Calculated properties

Compound, Symmetry, Case, Theory, Remark, Result
cubic Y2O3, Ia-3, "complex formed by Ca incorporated on the Y sublattice and an O vacancy, charge +1, on the Y site with 6 O at 2.28 Å, atom: Y with 5 O at 2.16 to 2.28 Å, 2.5 Å from the defect", HSE06 ΔSCF on r2SCAN geometries, "such values missed their lab check, which had only other elements", yttrium 3d core-electron binding energy minus its value at the same site in the defect-free lattice 0.50 eV; Y 3d XPS chemical shift vs. the mean of all yttrium sites in the defect-free crystal 0.48 eV
anatase TiO2, I41/amd, "complex formed by Al incorporated on the Ti sublattice and Y incorporated on the Ti sublattice, charge -2, atom: Y with 6 O at 2.10 to 2.25 Å, part of the defect", HSE06 ΔSCF on r2SCAN geometries, "such values missed their lab check, which had only other elements", Y 3d core-level shift with respect to Y_Ti in the -1 charge state -0.04 eV